Computed values

According to r²SCAN, V2Ru4ZnSi (P4/nmm) (+4.5% biaxial strain in the (100) plane) has a lattice constant c of 12.46 Å, a density of 9.060 g/cm³, a mean distance to the nearest neighbour of 2.498 Å, a shortest distance from Zn to its first shell of neighbours of 2.598 Å, a longest distance from Zn to its first shell of neighbours of 3.091 Å and a strain normal to the (100) plane of -3.650 %.
At the PET-OMAD-S (machine-learned potential) level, monoclinic SrCaPd2Ga4Si2 (C2) shows a volume of 18 Å³/atom.